Task: estimate the PBEsol on HSE06 bands + SOC result for C2 Si1 Ti1 (R3m) (+0.5% uniaxial strain along [0001]).
Answer: hole mobility at 300 K (mean over directions) 45.37 cm²/(V s), hole mobility at 300 K (along the stress) 67.08 cm²/(V s) and hole mobility at 300 K (across the stress, on average) 34.51 cm²/(V s)